DFT results

Crystal  System  Theory  Remark  C_Q(¹⁷O) [MHz]
amorphous InGaZnO4 of low density (5.24 g/cm³)  O atom (bonded to 2 Ga and 1 Zn at 1.84 to 1.89 Å), defect-free, quenched sample 4  r2SCAN with semicore states  such values missed their lab check; a learned potential made the glass  5.07
amorphous In-Ga-Zn oxide (In:Ga:Zn = 4:2:3)  O atom (bonded to 2 In and 2 Zn; 3.98 Å from the defect) at an O vacancy (charge +2; the missing O was bonded to 2 In, 1 Ga and 1 Zn; nearest metals Zn at 2.0 Å, In at 2.2 Å, Ga at 2.3 Å, In at 2.6 Å and Zn at 3.1 Å)  LAK on r2SCAN geometries  such values missed their lab check; a learned potential made the glass  -2.45
amorphous InGaZnO_x (In/Ga/Zn molar ratio 1/1/2)  O atom (bonded to 2 In and 2 Zn; 3.80 Å from the defect) at interstitial H (charge -1; as H on metal; nearest metals In at 1.8 Å, In at 1.9 Å, Zn at 2.2 Å, Zn at 2.9 Å and Zn at 3.2 Å)  HSE06 on r2SCAN geometries  such values missed their lab check; a learned potential made the glass; usually not the lowest form at this charge; includes a lasting rearrangement of the glass  2.77